Computed values

We ran r2SCAN+D3(BJ) on NaLaTe<sub>2</sub> in R-3m (remark: without LO-TO splitting) and found that its ω<sub>max</sub>(Γ) is 160 cm^-1.
When FrCs<sub>2</sub>I<sub>3</sub>Br<sub>6</sub> in C2/m is calculated with PET-MAD-S 1.6 (machine-learned potential) (remark: without LO-TO splitting), the ω<sub>max</sub>(Γ) is 167 cm^-1.
When Ru<sub>4</sub>GeSi in P4/mmm is calculated with MACE-MPA-0 (machine-learned potential) (remark: without LO-TO splitting), the ω<sub>max</sub>(Γ) is 362 cm^-1.
When MnInNO in Pmc2<sub>1</sub> (same cell size and shape as MgInNO) is calculated with r²SCAN (remark: without LO-TO splitting), the ω<sub>max</sub>(Γ) is 572 cm^-1.
When Sc<sub>2</sub>HfRu<sub>2</sub> in P-3m1 is calculated with HSE06 (remark: without LO-TO splitting), the ω<sub>max</sub>(Γ) is 229 cm^-1.
We ran PET-MAD-S 1.6 (machine-learned potential) on Zr<sub>6</sub>WPt in I4/mmm (-1.6% uniaxial deformation along [110]) (remark: without LO-TO splitting) and found that its ω<sub>max</sub>(Γ) is 196 cm^-1.
When Pb<sub>5</sub>SSe<sub>3</sub>Te in R3m is calculated with PET-OMAD-S (machine-learned potential) (remark: without LO-TO splitting), the ω<sub>max</sub>(Γ) is 195 cm^-1.
We ran PBEsol on Cu<sub>2</sub>Al<sub>2</sub>S<sub>3</sub>Te in C2 (+0.75% equibiaxial strain in (100)) (remark: without LO-TO splitting) and found that its ω<sub>max</sub>(Γ) is 417 cm^-1.